## Mo(NMe2)4 adsorbed on Ru(0001), with a quarter layer of O in hcp hollows (2×2), coverage 0.99 per nm², intact
vdW-DF2 results
remark: not checked against measurements; partly dissociated, with a bond stretched by over 18%
binding energy to the surface (negative if bound): -1.84 eV

## NH₃ on bare low-quartz SiO₂(0001) with siloxane bridges, coverage 0.70 per nm², intact
rev-vdW-DF2//r2SCAN+rVV10 results
remark: not checked against measurements
binding energy to the surface (negative if bound): -0.17 eV

## Mo(N(CH3)2)4 adsorbed on Si-terminated tetragonal MoSi2(112)
RPBE//rev-vdW-DF2 results
remark: the same calculation in rev-vdW-DF2 missed its lab check; some starts fell apart, so it may be short-lived
ΔE_ads (negative for stable adsorption): 0.24 eV
formation energy w.r.t. Mo(s) + CH₄(g) + NH₃(g) + H₂(g): 11.18 eV

## TiCl4 adsorbed on bare hexagonal La2O3(0001), coverage 0.83 per nm², intact
RPA+rSE@PBEsol//r2SCAN+rVV10 results
remark: not checked against measurements
binding energy to the surface (negative if bound): -2.53 eV